compound & space group & case & functional & minimum optical phonon frequency ω_min at the Γ point (imaginary modes negative) [cm^-1] \\
\hline
PtSi (platinum silicide) & Pnma & lattice parameters set to NiSi values & DFT-PBEsol & 87.47 \\
intermetallic Ta3Mo & P4/mmm & ε_biax = -2.25% in the (001) plane, all other strains zero & DFT (LDA) & 137.1 \\
intermetallic NiCu4 & R-3m & - & EAM (force field) & 66.91 \\
Ag2Se (silver selenide) & Fm-3m & +2.4% isotropic strain within the (001) plane & DFT-PBE & -43.43 \\
ω-titanium & - & - & DFT-r2SCAN & 154.4 \\
W3MoS6Te2 & Pm & - & PBE+D3(BJ) & 27.06 \\
intermetallic YbMg2Bi2 & P-3m1 & +2.4% isotropic strain within the (0001) plane & DFT-PBE & 53.24 \\
iron ruthenium cobalt silicide (FeRuCo6Si8) & R3 & - & SevenNet-l3i5 (machine-learned potential) & 126.0 \\